Q: What does PBE0-D3(BJ)//ωB97X-D3(BJ) give for gaseous Si(NsBu2) (name: (di-sec-butylamido)silicon) (remark: not checked against measurements)?
A: The vertical IE is 6.16 eV and the adiabatic IE is 5.80 eV.

Task: estimate the B2GP-PLYP-D3(BJ)//ωB97X-D3(BJ) result for gaseous Ge(NMe2) (name: (dimethylamido)germanium) (remark: not checked against measurements).
Answer: vertical IE 6.45 eV, adiabatic IE 6.39 eV and electron affinity at the fixed neutral geometry 0.04 eV

Task: estimate the PBE0-D3(BJ)//ωB97X-D3(BJ) result for gaseous HfCl2(OMe)2 (name: dichlorodimethoxohafnium) (remark: not checked against measurements).
Answer: vertical IE 10.19 eV, adiabatic IE 9.90 eV, AEA 0.13 eV and vertical photodetachment energy of the anion 1.92 eV

Task: estimate the ωB97M-V//ωB97X-D3(BJ) result for gaseous IrI2 (name: iridium diiodide) (remark: not checked against measurements).
Answer: vertical IE 9.23 eV and AEA 3.38 eV

Task: estimate the PBE0-D3(BJ)//ωB97X-D3(BJ) result for gaseous Mo(OH)2 (name: dihydroxomolybdenum) (remark: not checked against measurements).
Answer: vertical IE 7.92 eV, adiabatic IE 7.08 eV, electron affinity at the fixed neutral geometry 0.48 eV, AEA 0.59 eV and vertical photodetachment energy of the anion 0.67 eV

Q: What does CCSD(T)//ωB97X-D3(BJ) give for gaseous TeH(SMe) (name: hydrido(methanethiolato)tellurium) (remark: not checked against measurements)?
A: The vertical IE is 8.65 eV, the adiabatic IE is 8.10 eV, the AEA is 0.81 eV and the vertical photodetachment energy of the anion is 1.60 eV.

Q: What does CCSD(T)//ωB97X-D3(BJ) give for gaseous In(MeCp) (name: (methylcyclopentadienyl)indium) (remark: not checked against measurements)?
A: The vertical IE is 8.15 eV.

Q: What does r2SCAN-D4//ωB97X-D3(BJ) give for gaseous Cr(PF3) (name: (trifluorophosphine)chromium) (remark: not checked against measurements)?
A: The vertical IE is 6.55 eV, the adiabatic IE is 6.36 eV, the electron affinity at the fixed neutral geometry is 0.26 eV, the AEA is 0.64 eV and the vertical photodetachment energy of the anion is 0.73 eV.

Task: estimate the ωB97M-V//ωB97X-D3(BJ) result for gaseous NbMe2 (name: dimethylniobium) (remark: not checked against measurements).
Answer: vertical IE 6.84 eV, adiabatic IE 6.64 eV and electron affinity at the fixed neutral geometry 0.52 eV

Q: What does PBE0-D3(BJ)//ωB97X-D3(BJ) give for gaseous SiOCl(OH) (name: chloro(hydroxo)oxosilicon) (remark: not checked against measurements)?
A: The vertical IE is 10.99 eV, the adiabatic IE is 10.41 eV, the electron affinity at the fixed neutral geometry is 0.24 eV, the AEA is 1.31 eV and the vertical photodetachment energy of the anion is 2.68 eV.

Task: estimate the ωB97M-V//ωB97X-D3(BJ) result for gaseous TaH2Cl (name: chlorodihydridotantalum) (remark: not checked against measurements).
Answer: vertical IE 8.07 eV, adiabatic IE 7.76 eV and electron affinity at the fixed neutral geometry 0.86 eV

Task: estimate the B2GP-PLYP-D3(BJ)//ωB97X-D3(BJ) result for gaseous GaBr3(NCMe) (name: (acetonitrile)tribromogallium) (remark: not checked against measurements).
Answer: vertical IE 9.64 eV, adiabatic IE 9.13 eV, adiabatic electron affinity (AEA) with the anion as a loose complex of fragments 1.58 eV and VDE (fragmented anion, loosely held together) 3.57 eV

Task: estimate the B2GP-PLYP-D3(BJ)//ωB97X-D3(BJ) result for gaseous Cu(N2) (name: (dinitrogen)copper) (remark: not checked against measurements).
Answer: vertical IE 7.71 eV, adiabatic IE 6.76 eV, electron affinity at the fixed neutral geometry 1.03 eV, AEA 1.08 eV and vertical photodetachment energy of the anion 1.09 eV

Q: What does B2GP-PLYP-D3(BJ)//ωB97X-D3(BJ) give for gaseous CF3CH2CHF2 (name: 1,1,1,3,3-pentafluoropropane)?
A: The vertical IE is 13.06 eV.

Q: What does r2SCAN-D4//ωB97X-D3(BJ) give for gaseous In(SH)2 (name: bis(sulfanyl)indium) (remark: not checked against measurements)?
A: The vertical IE is 8.09 eV, the adiabatic IE is 7.27 eV, the electron affinity at the fixed neutral geometry is 1.97 eV, the AEA is 2.53 eV and the vertical photodetachment energy of the anion is 2.83 eV.

Q: What does B2GP-PLYP-D3(BJ)//ωB97X-D3(BJ) give for gaseous ZrF4(NCMe) (name: (acetonitrile)tetrafluorozirconium) (remark: not checked against measurements)?
A: The vertical IE is 13.49 eV, the adiabatic ionization potential with rearrangement of the cation is 11.22 eV, the AEA is 0.63 eV and the vertical photodetachment energy of the anion is 2.28 eV.

Task: estimate the B2GP-PLYP-D3(BJ)//ωB97X-D3(BJ) result for gaseous MoI3 (name: molybdenum triiodide) (remark: not checked against measurements; spin-contaminated).
Answer: vertical IE 7.92 eV

Task: estimate the r2SCAN-D4//ωB97X-D3(BJ) result for gaseous AsH2(SMe) (name: (methanethiolato)arsine) (remark: not checked against measurements).
Answer: vertical IE 8.88 eV, adiabatic IE 8.40 eV, AEA 0.23 eV and vertical photodetachment energy of the anion 1.23 eV

Task: estimate the CCSD(T)//ωB97X-D3(BJ) result for gaseous AuMe(CNMe) (name: methyl(methyl isocyanide)gold) (remark: not checked against measurements).
Answer: vertical IE 8.63 eV, adiabatic IE 8.38 eV, AEA 0.08 eV and vertical photodetachment energy of the anion 1.01 eV

Task: estimate the ωB97M-V//ωB97X-D3(BJ) result for gaseous IrOI2 (name: diiodooxoiridium) (remark: not checked against measurements).
Answer: vertical IE 9.12 eV and AEA 3.03 eV

Q: What does B2GP-PLYP-D3(BJ)//ωB97X-D3(BJ) give for gaseous MoMeF3 (name: trifluoro(methyl)molybdenum) (remark: not checked against measurements)?
A: The vertical IE is 9.10 eV, the adiabatic IE is 8.74 eV, the electron affinity at the fixed neutral geometry is 0.16 eV, the AEA is 1.29 eV and the vertical photodetachment energy of the anion is 2.32 eV.

Task: estimate the ωB97M-V//ωB97X-D3(BJ) result for gaseous In(OiPr)3 (name: triisopropoxoindium) (remark: not checked against measurements).
Answer: vertical IE 9.43 eV, adiabatic IE 8.54 eV, AEA 1.41 eV and vertical photodetachment energy of the anion 2.49 eV

Q: What does CCSD(T)//ωB97X-D3(BJ) give for gaseous MgF2 (name: magnesium difluoride)?
A: The vertical IE is 13.96 eV.

Q: What does ωB97M-V//ωB97X-D3(BJ) give for gaseous HfCp2H (name: bis(cyclopentadienyl)hydridohafnium) (remark: not checked against measurements)?
A: The vertical IE is 5.70 eV and the adiabatic IE is 5.65 eV.